According to r2SCAN meta-GGA, a Sn_{W} center in orthorhombic HfWO₄ (Cmmm) (1 of 4 replaced) (remark: doubtful) has an electronic DOS in a window of about ±0.4 eV centered on the Fermi energy of 0.412 states/eV per atom.